Simulation summary

Calculations on CaTaO$_{2}$ (C2/m, No. 12) with r2SCAN yield a N(E) within ~0.4 eV of E$_{F}$ of 0.233 states/eV per atom.